Calculated properties

[r2SCAN+rVV10 shifted to the HSE06 gap] CsP [P212121]: refractive index at long wavelengths = 2.52, electronic permittivity = 6.36, refractive index at 589 nm = 2.83, birefringence at long wavelengths = 0.425, birefringence at 589 nm = 0.296, onset of direct absorption at 1 per μm = 1.77 eV
[r2SCAN meta-GGA] V11Ir [Immm]: theoretical band gap = 0.00 eV
[r2SCAN meta-GGA] AlSnP14 [Pnma, no. 62]: band centre from the Fermi level (filled shells, P 3p) = -5.41 eV
[r2SCAN meta-GGA] Ca3Au4In2 [C2/m, no. 12]: plasma frequency = 4.21 eV, rms Fermi velocity = 5.55 ×10⁵ m/s, resistivity times mean free path = 17.3 ×10⁻¹⁶ Ω m², lowest plasma frequency = 3.00 eV, highest plasma frequency = 5.27 eV, resistivity times mean free path along best axis = 11.2 ×10⁻¹⁶ Ω m²
[r2SCAN+rVV10] La4GaTe2Se [P2/m, no. 10]: volume = 31.8 Å³/atom
[r2SCAN meta-GGA] Sr11Ca [P4/mmm, no. 123]: site moments (Ca) = 0.06 μB
[r2SCAN+U+rVV10] RbCuCl3 [Pbcn]: energy of formation = -1.38 eV/atom
[r2SCAN+U shifted to the HSE06 gap] MnHfO3 [R-3, no. 148]: refractive index at long wavelengths = 2.01, electronic permittivity = 4.05, refractive index at 589 nm = 2.05, birefringence at long wavelengths = 0.069, birefringence at 589 nm = 0.073, Abbe number = 37
[r2SCAN meta-GGA] Ti3NiO [Cmcm, no. 63]: unscreened plasma energy of free electrons = 3.09 eV, least unscreened plasma energy over polarisations = 2.76 eV, lowest plasmon = 15.51 eV, plasmonic quality −ε1/ε2 at 633 nm = 0.13, sunlight absorbed by an opaque piece = 43 %, daylight through a 10 nm film = 25 %
[r2SCAN+U] Cu3Mn5Cl16 [Cm, no. 8]: energy above hull = 44 meV/atom, density = 3.22 g/cm³
[r2SCAN meta-GGA] Y3ScZn4 [R-3m]: interband ε2 (3 eV) = 14, interband ε2 (5 eV) = 5.5
[r2SCAN meta-GGA] Y2Rh2Sn3 [C2/m, no. 12]: resistivity times mean free path along worst axis = 24.7 ×10⁻¹⁶ Ω m²